Simulation summary

formula	symmetry	system	theory	remark	result
zircon-type ZrSiO₄	-	substitutional P on the Si site adjacent to H at an interstitial site (P_Si–Hᵢ), minimum-energy configuration at every charge state	DD-r2SCAN	not checked against measurements	lowest eigenvalue of the elastic dipole tensor in charge state -2, with the Fermi level at the VBM (positive for lattice expansion) 4.9 eV; intermediate principal value of the elastic dipole tensor (positive = expansive) for charge state -2, Fermi level at the VBM 8.1 eV; largest principal elastic dipole component, q = -2, Fermi level referenced to and set at the VBM (positive sign for lattice dilation) 27.5 eV
zinc-blende InP	F-43m	Ru on In's site, in its lowest form at each charge	r2SCAN meta-GGA	the spin is unsure	lowest eigenvalue of the elastic dipole tensor in charge state -1, with the Fermi level at the VBM (positive for lattice expansion) -10.5 eV; intermediate principal value of the elastic dipole tensor (positive = expansive) for charge state -1, Fermi level at the VBM -4.8 eV; largest principal elastic dipole component, q = -1, Fermi level referenced to and set at the VBM (positive sign for lattice dilation) -4.8 eV
monoclinic hafnium oxide	-	substitutional F on the O site adjacent to substitutional In on the Hf site (F_O–In_Hf), minimum-energy configuration at every charge state	r2SCAN meta-GGA	not checked against measurements	P_min (q = 0), lowest principal value of the elastic dipole tensor Pij (P > 0 for expansion) 1.9 eV; middle principal value of the elastic dipole tensor Pij at q = 0 (positive = expands the crystal) 3.8 eV; largest principal value of the elastic dipole tensor in charge state 0 (positive for lattice expansion) 6.6 eV
cubic Y2O3	Ia-3	interstitial Ni, in the lowest form on its migration path	r2SCAN meta-GGA	the supercell may bias an open shell's anisotropy; not checked against measurements	lowest eigenvalue of the elastic dipole tensor in charge state +2, with the Fermi level at the VBM (positive for lattice expansion) 2.8 eV; intermediate principal value of the elastic dipole tensor (positive = expansive) for charge state +2, Fermi level at the VBM 2.8 eV; largest principal elastic dipole component, q = +2, Fermi level referenced to and set at the VBM (positive sign for lattice dilation) 9.7 eV
wurtzite ZnO	P63mc	N on O's site next to Na on Zn's site, in its lowest form at each charge	r2SCAN meta-GGA	not checked against measurements	lowest eigenvalue of the elastic dipole tensor in charge state +2, with the Fermi level at the VBM (positive for lattice expansion) 21.3 eV; intermediate principal value of the elastic dipole tensor (positive = expansive) for charge state +2, Fermi level at the VBM 22.7 eV; largest principal elastic dipole component, q = +2, Fermi level referenced to and set at the VBM (positive sign for lattice dilation) 26.8 eV
α-alumina	#167	substitutional Mg on the Al site adjacent to substitutional Mg on the Al site (Mg_Al–Mg_Al), minimum-energy configuration at every charge state	HSEsol	the supercell may bias an open shell's anisotropy; not checked against measurements	lowest eigenvalue of the elastic dipole tensor in charge state -1, with the Fermi level at the VBM (positive for lattice expansion) 8.9 eV; intermediate principal value of the elastic dipole tensor (positive = expansive) for charge state -1, Fermi level at the VBM 18.0 eV; largest principal elastic dipole component, q = -1, Fermi level referenced to and set at the VBM (positive sign for lattice dilation) 20.8 eV
hafnon (hafnium silicate)	-	substitutional N on the O site adjacent to substitutional N on the O site (N_O–N_O), minimum-energy configuration at every charge state	r2SCAN meta-GGA	not checked against measurements	P_min (q = 0), lowest principal value of the elastic dipole tensor Pij (P > 0 for expansion) -5.1 eV; middle principal value of the elastic dipole tensor Pij at q = 0 (positive = expands the crystal) 5.0 eV; largest principal value of the elastic dipole tensor in charge state 0 (positive for lattice expansion) 9.8 eV
silicon (Si)	-	substitutional Au adjacent to substitutional In (Au_Si–In_Si), minimum-energy configuration at every charge state	r2SCAN meta-GGA	-	lowest eigenvalue of the elastic dipole tensor in charge state +1, with the Fermi level at the VBM (positive for lattice expansion) 3.4 eV; intermediate principal value of the elastic dipole tensor (positive = expansive) for charge state +1, Fermi level at the VBM 7.2 eV; largest principal elastic dipole component, q = +1, Fermi level referenced to and set at the VBM (positive sign for lattice dilation) 14.9 eV
hexagonal lanthanum oxide	#164	substitutional Y on the La site adjacent to substitutional Y on the La site (Y_La–Y_La), minimum-energy configuration at every charge state	DD-r2SCAN	the supercell may bias an open shell's anisotropy; not checked against measurements	lowest eigenvalue of the elastic dipole tensor in charge state -1, with the Fermi level at the VBM (positive for lattice expansion) -9.8 eV; intermediate principal value of the elastic dipole tensor (positive = expansive) for charge state -1, Fermi level at the VBM -9.0 eV; largest principal elastic dipole component, q = -1, Fermi level referenced to and set at the VBM (positive sign for lattice dilation) -8.0 eV
alpha-cobalt	-	Re-vacancy complex (Re_Co–Vac_Co), at the lowest point of the migration energy curve	RPBE	a rival form or path lies close; this method missed its lab check	lowest principal elastic dipole moment (positive sign: defect expands the lattice) -1.8 eV; intermediate eigenvalue of the elastic dipole tensor (positive for lattice expansion) -0.5 eV; maximum eigenvalue of the elastic dipole tensor Pij (positive = expansive) 0.9 eV
β-Ga2O3	C2/m	Be on Ga's site next to interstitial Li, in its lowest form at each charge	HSE06 hybrid DFT	the supercell may bias an open shell's anisotropy; not checked against measurements	lowest eigenvalue of the elastic dipole tensor in charge state +1, with the Fermi level at the VBM (positive for lattice expansion) -7.4 eV; intermediate principal value of the elastic dipole tensor (positive = expansive) for charge state +1, Fermi level at the VBM 2.5 eV; largest principal elastic dipole component, q = +1, Fermi level referenced to and set at the VBM (positive sign for lattice dilation) 8.1 eV
alpha-quartz germanium dioxide	-	substitutional Al on the Ge site adjacent to an O vacancy defect (Al_Ge–Vac_O), minimum-energy configuration at every charge state	DD-r2SCAN	the supercell may bias an open shell's anisotropy; not checked against measurements	P_min (q = 0), lowest principal value of the elastic dipole tensor Pij (P > 0 for expansion) -3.1 eV; middle principal value of the elastic dipole tensor Pij at q = 0 (positive = expands the crystal) -0.6 eV; largest principal value of the elastic dipole tensor in charge state 0 (positive for lattice expansion) 4.6 eV